Calculated properties

r²SCAN+rVV10 with HSE06 band edges run on C2/m BiSe2 (100) deposited on F-43m InAs (110) finished: valence-band edge of the film above that of the substrate = 0.01 eV, conduction-band edge of the film above that of the substrate = 0.44 eV